## AgZnBSe3 (Pc)
r2SCAN+rVV10 results
E_form: -0.4 eV atom⁻¹

## LuNiO₂ (lutetium nickel oxide) (P2₁/m)
r2SCAN+U results
ρ: 7.69 g cm⁻³
formation energy with respect to competing phases: 305 meV atom⁻¹

## Mg₂HfO₄ (magnesium hafnium oxide) (P4₁22), no spin
r²SCAN results
ρ: 5.91 g cm⁻³
cohesive energy per atom: 6.30 eV atom⁻¹

## Li₃LaAs₂ (lithium lanthanum arsenide) (Pbcn)
r²SCAN results
magnetization M: 0.0 Bohr magnetons per atom